[r2SCAN on HSE06 geometries] m-hafnium oxide, W_Hf–Sr_Hf complex, charge -2, spin 1, about C1 symmetry, nucleus: W with 7 O at 1.95 to 2.24 Å, part of the defect and with the most spin (remark: transition-metal guests' couplings missed their lab check; the orbital term is left out, and may be large; the isotropic part lacks core polarization; in a test radical the isotropic part was over 25% off the all-electron value): b(¹⁸³W) (hyperfine tensor with A∥ = a + 2b) = 8.76 MHz